Compound, Case, Functional, Remark, Result
unsupported (100) nanosheet comprising 6 cationic layers of m-Hf0.5Zr0.5O2 (P21/c), "alternating Hf and Zr planes, 4 H2O adsorbed per 27 Å² cell on each surface", HSE06 on r2SCAN+rVV10 geometries, not checked against measurements; some molecules are loosely bound and turn easily; sensitive to the arrangement of H; the k-mesh can miss a band edge, surface ionization potential on the side where the vacuum level lies higher 8.52 eV; ionization energy of the surface with the lower vacuum level 8.44 eV; electron affinity of the surface with the higher vacuum level 3.06 eV; electron affinity (EA) on the lower-vacuum-level side 2.98 eV; theoretical band gap E_g (counting any surface states) 5.46 eV
"slab model of the orthorhombic Pca21 ZrO2 (100) surface (free-standing, 6 cation layers)", "polar along c, each face carrying 2 × 2 F in place of 2 O per 26 Å²", one-shot HSE06 on r2SCAN+rVV10 orbitals and geometries, this method missed its lab check; the k-mesh can miss a band edge, mean bulk-based ionization potential (IP) of the top and bottom surfaces 10.12 eV
unsupported (-111) nanosheet comprising 5 cationic layers of m-HfO2 (P21/c), "HF adsorbed on both faces, 4 per 44 Å² on each", r2SCAN+rVV10, not checked against measurements; sensitive to the arrangement of H; the k-mesh can miss a band edge, two-surface average ionization energy (IE) 6.73 eV; χ (mean of both faces) 2.03 eV; theoretical band gap E_g (counting any surface states) 4.70 eV
unsupported ultrathin film of rutile-phase TiO2 (P42/mnm) consisting of 3 cation planes parallel to (101), clean slab, r2SCAN+rVV10, the same calculation in HSE06 missed its lab check; the k-mesh can miss a band edge, mean bulk-based ionization potential (IP) of the top and bottom surfaces 6.88 eV
"freestanding (0001)-oriented α-Al2O3 (corundum structure, R-3c) film 8 cation layers thick", "(a, b, c) = (4.8, 4.8, 13.0) Å for indexing, 2:1 Cl-for-O exchange on both faces, 1 O replaced per face per 20 Å² cell", r2SCAN+rVV10, not checked against measurements; the k-mesh can miss a band edge, two-surface average ionization energy (IE) 8.83 eV; χ (mean of both faces) 2.85 eV; theoretical band gap E_g (counting any surface states) 5.98 eV
freestanding AlN thin film with (10-10) orientation and 6 cation layers derived from the wurtzite structure (P63mc), "2×1 surface unit cell, area 31 Å², H2O adsorbed on both sides, 3 on each", r2SCAN+rVV10, the same calculation in HSE06 missed its lab check; some molecules are loosely bound and turn easily; sensitive to the arrangement of H; the k-mesh can miss a band edge, mean bulk-based ionization potential (IP) of the top and bottom surfaces 6.46 eV